DFT results

| Formula | Space group | System | Theory | Result |
|---|---|---|---|---|
| Nb2Ag | I4/mmm | - | MACE-MPA-0 (machine-learned potential) | heat of formation 0.09 eV atom⁻¹ |
| La7YO12 | Pm | (001) in-plane biaxial strain of +1.6% | PBEsol | V/N 15.4 Å³/atom |